Computed values

TiTa6Mo5(1 1 0) surface [P4/mmm] by r²SCAN+rVV10 → surface energy 2.96 J/m2
Lu2V2O7(2 0 -1) surface [C2/m] by r²SCAN (remark: may be polar) → surface energy 0.94 J/m2
FeSi-type chromium monosilicide(1 1 0) surface, non-spin-polarized by GGA-PBEsol → surface energy 2.70 J/m2
triiron silicide(1 1 0) surface [P4/mmm] by r²SCAN → surface energy 1.78 J/m2
TmMn6Al6(1 1 0) surface [Imm2] by r²SCAN → surface energy 1.73 J/m2
CuPN2(1 0 2) surface [I-42d] by r²SCAN+rVV10 → surface energy 1.93 J/m2
Ca2Pd2Ge [Fdd2], (101) surface by r²SCAN → surface energy 1.01 J/m2
MoRh2(1 0 0) surface [Pnma] by r²SCAN → surface energy 2.78 J/m2
Ag2GaAlTe4 [I-4], (102) surface by r²SCAN → surface energy 0.34 J/m2
Sr2Ga2S5(2 1 0) surface [Pbca] by r²SCAN (remark: perhaps lowered by a distortion) → surface energy 0.61 J/m2
Sc2TeS2 [P-3m1], (01-12) surface by r²SCAN+rVV10 → surface energy 0.55 J/m2
Tl2Mn2(SO4)3 langbeinite(1 0 0) surface by r²SCAN+U → surface energy 0.47 J/m2